formula  functional  lg(k_fwd/s⁻¹) at 200 °C  lg(k_fwd/s⁻¹) at 300 °C  lg(k_fwd/s⁻¹) at 400 °C  log10 of the reverse rate constant in s⁻¹ at 300 °C, per site at unit coverages
the reaction cyclo[CH(O)CHCHCHCHCH]* → C6H6* + O* on Rh(100)  harmonic transition-state theory on RPBE//rev-vdW-DF2  9.6  10.2  10.7  -1.4